Calculated properties

trigonal Cr2N (P-31m) | r2SCAN | averaged Cr self-IFC: 222 N/m | averaged N self-IFC: 236 N/m